When monoclinic TiV2O6 (titanium vanadium oxide) (P2_1, monoclinic) is calculated with HSE06, on the structure from r²SCAN+U, of the electrons alone, at long wavelengths, the RI is 2.626 and the linear birefringence is 0.051.
When monoclinic La1 Na1 O6 Sc1 Ta1 (Pc, monoclinic) is calculated with LDA, of the electrons alone, at long wavelengths, the RI is 2.221 and the linear birefringence is 0.015.